DFT results

We ran HSE06 on Ba2ScTaO6 [I4/mmm] (on the lattice of Ba2YTaO6) and found that its mean NN distance is 2.233 angstrom and its mean distance between the scandium site and the 6 closest atoms is 2.190 angstrom.

We ran LDA on La2Rh [Fm-3m] and found that its lowest zone-centre optic mode frequency (negative when imaginary) is 83.91 cm^-1.

We ran PET-MAD-S 1.6 (machine-learned potential) on Cd3HgSTe3 [P3m1] and found that its single-crystal elastic constant C44 is 6.92 GPa, its Poisson's ratio (Voigt–Reuss–Hill average) is 0.396, its longitudinal acoustic velocity (polycrystalline average) is 2.980 km s⁻¹, its transverse acoustic velocity vT in polycrystalline form is 1.238 km s⁻¹ and its ΘD (elastic) is 130.4 K.

When Sc2CuIn [P4/mmm] (at 1 GPa) is calculated with PBEsol, the DOS within ~0.2 eV of EF is 0.842 states/eV per atom and the mean Fermi velocity ⟨vF⟩ is 2.940 10⁵ m/s.